monoclinic ZrO2 [P21/c], Ge on Zr's site next to Si on Zr's site, in its lowest form at each charge by DD-r2SCAN (remark: not checked against measurements) → defect relaxation volume for q = 0 -1.0 Å^3, strain derivative of the formation energy in charge state 0 under tensile biaxial strain in the (001) plane 254 meV/%, strain derivative of the defect formation energy under uniaxial tension along [100], charge state 0 -22 meV/%
zirconium boride (ZrB2) [P6/mmm, no. 191], V_Zr–C complex, C coordinated to 3 B, host B in off-lattice positions by r2SCAN (remark: rough, from a coarse k-mesh) → defect relaxation volume -6.3 Å^3
rhombohedral LaAlO3 [R-3c], interstitial As, in the lowest form on its migration path by r2SCAN (remark: rough, as the host's stress is far from linear; not checked against measurements) → charge-state +3 relaxation volume, Fermi level pinned to the valence band edge 26.1 Å^3, ΔV_rel (q = +3, E_F = E_C) 23.3 Å^3
α-Al2O3 [R-3c], C on Al's site next to Cl on O's site, in its lowest form at each charge by HSE06 (remark: not checked against measurements) → charge-state +2 relaxation volume, Fermi level pinned to the valence band edge 14.8 Å^3, ΔV_rel (q = +2, E_F = E_C) 31.2 Å^3, strain derivative of the defect formation energy, dE_f/dε, for biaxial tension in the (001) plane, q = +2, E_F at the VBM 8 meV/%, strain derivative of the defect formation energy for uniaxial stress along [100] (tensile strain positive), charge state +2, E_F at the VBM, minimum over defect orientations -34 meV/%, maximum strain derivative of the defect formation energy over orientations, uniaxial tension along [100], charge state +2, Fermi level at the VBM 69 meV/%
aluminium nitride (AlN), complex formed by silicon incorporated on the aluminum sublattice and sulfur incorporated on the nitrogen sublattice, minimum-energy configuration at every charge state by r2SCAN (remark: the pair may not be bound; not checked against measurements) → charge-state +2 relaxation volume, Fermi level pinned to the valence band edge 10.1 Å^3, ΔV_rel (q = +2, E_F = E_C) 23.6 Å^3, strain derivative of the defect formation energy, dE_f/dε, for biaxial tension in the (001) plane, q = +2, E_F at the VBM -10 meV/%, strain derivative of the defect formation energy for uniaxial stress along [100] (tensile strain positive), charge state +2, E_F at the VBM, minimum over defect orientations -10 meV/%, maximum strain derivative of the defect formation energy over orientations, uniaxial tension along [100], charge state +2, Fermi level at the VBM 10 meV/%
zinc-blende Si0.5Ge0.5, iron incorporated on the silicon sublattice, ordered alloy, lowest-energy configuration for each charge state by DD-r2SCAN (remark: not checked against measurements) → charge-state -1 relaxation volume, Fermi level pinned to the valence band edge 3.3 Å^3, ΔV_rel (q = -1, E_F = E_C) 6.0 Å^3, strain derivative of the defect formation energy, dE_f/dε, for biaxial tension in the (001) plane, q = -1, E_F at the VBM -23 meV/%, dE_f/dε (uniaxial stress ∥ [110], tensile ε > 0, q = -1, E_F = E_VBM) -11 meV/%
4H-carborundum, complex formed by oxygen incorporated on the carbon sublattice and aluminum incorporated on the silicon sublattice, minimum-energy configuration at every charge state by HSE06 (remark: not checked against measurements) → charge-state +1 relaxation volume, Fermi level pinned to the valence band edge 1.1 Å^3, ΔV_rel (q = +1, E_F = E_C) 1.4 Å^3, strain derivative of the defect formation energy, dE_f/dε, for biaxial tension in the (001) plane, q = +1, E_F at the VBM -73 meV/%, dE_f/dε (uniaxial stress ∥ [100], tensile ε > 0, q = +1, E_F = E_VBM) -29 meV/%
vanadium disilicide (VSi2) [P6222, no. 180], interstitial phosphorus, P at its preferred site, with 4 Si and 4 V in its coordination shell by r2SCAN (remark: rough, from a coarse k-mesh) → defect relaxation volume 18.0 Å^3
β-trisilicon tetranitride [P63/m, no. 176], complex formed by a nitrogen-site vacancy and titanium incorporated on the silicon sublattice, minimum-energy configuration at every charge state by r2SCAN (remark: not checked against measurements) → charge-state -1 relaxation volume, Fermi level pinned to the valence band edge 3.6 Å^3, ΔV_rel (q = -1, E_F = E_C) 1.3 Å^3, strain derivative of the defect formation energy, dE_f/dε, for biaxial tension in the (001) plane, q = -1, E_F at the VBM -80 meV/%, strain derivative of the defect formation energy for uniaxial stress along [100] (tensile strain positive), charge state -1, E_F at the VBM, minimum over defect orientations -91 meV/%, maximum strain derivative of the defect formation energy over orientations, uniaxial tension along [100], charge state -1, Fermi level at the VBM 20 meV/%
alpha-quartz silicon(IV) oxide, complex formed by interstitial fluorine and germanium incorporated on the silicon sublattice, minimum-energy configuration at every charge state by r2SCAN (remark: not checked against measurements) → charge-state -1 relaxation volume, Fermi level pinned to the valence band edge 23.4 Å^3, ΔV_rel (q = -1, E_F = E_C) 8.5 Å^3, strain derivative of the defect formation energy, dE_f/dε, for biaxial tension in the (001) plane, q = -1, E_F at the VBM -146 meV/%, strain derivative of the defect formation energy for uniaxial stress along [100] (tensile strain positive), charge state -1, E_F at the VBM, minimum over defect orientations -74 meV/%, maximum strain derivative of the defect formation energy over orientations, uniaxial tension along [100], charge state -1, Fermi level at the VBM -36 meV/%
niobium trialuminide (Al3Nb) [I4/mmm, no. 139], complex formed by a niobium-site vacancy and interstitial hydrogen, tetragonal D0_22-ordered, space group I4/mmm (No. 139) by r2SCAN → relaxation volume in a 256-site supercell -1.5 Å^3, shortest defect–Al distance 2.02 Å, offset of the H atom from the centre of the vacant lattice site 1.69 Å, Bader charge of the H defect atom -0.96 e
rock-salt titanium(IV) carbide, yttrium incorporated on the titanium sublattice by RPBE (remark: not checked against measurements) → defect relaxation volume 11.0 Å^3, dE_f/dε for biaxial strain in the (001) plane, tension positive -248 meV/%, formation energy change per unit tensile strain under [100] uniaxial stress -99 meV/%
tantalum disilicide (TaSi2) [P6222, no. 180], phosphorus interstitial migration, phosphorus kicking out lattice Si, top saddle of the three-dimensional diffusion network, P next to 4 Si and 3 Ta, host Si pushed off their sites by r2SCAN (remark: rough, from a coarse k-mesh) → defect relaxation volume 15.4 Å^3
m-hafnium(IV) oxide, complex formed by tungsten incorporated on the hafnium sublattice and silicon incorporated on the hafnium sublattice, minimum-energy configuration at every charge state by r2SCAN (remark: not checked against measurements) → charge-state +1 relaxation volume, Fermi level pinned to the valence band edge -4.7 Å^3, ΔV_rel (q = +1, E_F = E_C) -3.8 Å^3
magnesium monoxide (MgO), complex formed by a magnesium-site vacancy and titanium incorporated on the magnesium sublattice, minimum-energy configuration at every charge state by HSE06 (remark: not checked against measurements) → charge-state -2 relaxation volume, Fermi level pinned to the valence band edge 8.0 Å^3, ΔV_rel (q = -2, E_F = E_C) -12.6 Å^3
zircon-type ZrSiO4, interstitial iron, lowest-energy structure on the migration pathway by PBEsol (remark: not checked against measurements) → charge-state +3 relaxation volume, Fermi level pinned to the valence band edge 11.3 Å^3, ΔV_rel (q = +3, E_F = E_C) 23.7 Å^3